First-principles data

DFT-HSE06 gives an Al-on-Si substitution in Cu₂SiSe₃ (#9) an ε(0/-1) − Ev of 0.05 eV and an Ec − ε(0/-1) of 1.35 eV.

DFT-HSE06 gives a F-on-O substitution in high-pressure clinoenstatite (MgSiO₃) (crystallographic site 8f, atomic coordinates (0.12, 0.27, 0.13)) an ε(+1/-1) − Ev of 5.33 eV and an Ec − ε(+1/-1) of 1.30 eV.

r2SCAN with HSE06 band edges predicts that a Si-on-Ga substitution in ordered Ga₀.₇₅Al₀.₂₅N (#8) (Wyckoff site 2a, (x, y, z) = (0, 0, 0), atomic chemical potentials minimizing the defect formation energy) (remark: further charges may be stable) has a defect formation energy with EF halfway between the VBM and CBM of -0.49 eV.

DFT-r2SCAN predicts that the (001) surface of Cu4TiS4 (I-42m) (ending in Cu over 2 S) has an energy of occupied surface states above the valence band maximum of 0.38 eV and a mean in-plane tensile surface stress of -0.9 N/m.

r2SCAN with HSE06 band edges predicts that an As self-interstitial in chalcopyrite MgSiAs₂ (defect formation energy minimized over growth conditions) has a defect formation energy with EF halfway between the VBM and CBM of 2.58 eV.

r2SCAN with HSE06 band edges gives an O vacancy defect in α-MgSO₄ (on the 8g position, fractional coordinates 0.23, 0.46, 0.25) (remark: further charges may be stable) a number of unpaired electrons per defect of charge +2 of 0.00, a number of unpaired electrons per defect of charge +1 of 1 and a number of unpaired electrons per defect of charge 0 of 0.00.

r2SCAN with HSE06 band edges predicts that a Ti-on-Nb substitution in CuNbS₃ (#62) (defect formation energy minimized over growth conditions) has a defect formation energy with EF halfway between the VBM and CBM of 0.28 eV.

DD-RSH-CAM predicts that a Sb-on-Sn substitution in In₂SnO₅ (#63) has an ε(+1/0) − Ev of 4.22 eV and an Ec − ε(+1/0) of 0.03 eV.

DFT-r2SCAN predicts that a GdRhSi(100) slab (#62) (a half layer of Gd termination above a half layer of Gd and Rh) has a mean in-plane tensile surface stress of 1.6 N/m.

r2SCAN with HSE06 band edges predicts that a Ni-on-Nb substitution in M-fergusonite LuNbO₄ (remark: further charges may be stable) has an E_ZPL (hole capture, initial charge -3) of 3.20 eV, a relaxation energy for hole capture in charge state -3 of 0.79 eV, an avg. phonon energy (h⁺ capture at q = -3) of 57 meV, a lower bound on the Huang–Rhys factor S for hole capture in charge state -3 of 13.9, a classical energy barrier for hole capture by multiphonon emission at charge -3 of 1.82 eV and a peak emission energy Eem for hole capture at charge -3 (if radiative) of 2.41 eV.

PBE0 predicts that F on O's site next to interstitial H in wurtzite ZnO (P63mc) (remark: F_O–H_i(+2) is lower with its parts further apart) has a binding energy for (F_O-Hᵢ)•• formed from F_O• + Hᵢ• (energy cost of separating the pair) of -0.51 eV.

r2SCAN with HSE06 band edges predicts that a F-on-O substitution in 2H-CuAlO₂ (#194) has a number of unpaired electrons per defect of charge +1 of 0.00, a number of unpaired electrons per defect of charge 0 of 1 and a number of unpaired electrons per defect of charge -1 of 0.00.

DFT-r2SCAN gives the (11-26) surface of La3Ir2 (R-3) (ending in La3Ir over La3Ir4) a γ_surf of 0.9 J/m2.

DFT-r2SCAN gives a Ca₂Pd₃In(0001) slab (#166) (Ca termination above 3 Pd) a vacuum work function of 2.3 eV.

PBE0 gives a Sr-on-Zr substitution paired with a Nb-on-Zr substitution in monoclinic ZrO₂ (remark: the host may rearrange around Nb_Zr–Sr_Zr(+1); the host may rearrange around Sr_Zr(0)) a binding energy for (Nb_Zr-Sr_Zr)• formed from Nb_Zr• + Sr_Zr× (energy cost of separating the pair) of 0.16 eV.

DFT-r2SCAN predicts that an Y₂NiIr₄Si₃(100) slab (#115) (YNiIr₂Si termination above YIr₂Si₂ and, on the other side, YIr₂Si₂ termination above YNiIr₂Si) has a mean E_surf of 2.01 J/m2 and a mean direction-averaged surface stress (tensile positive) of 2.0 N/m.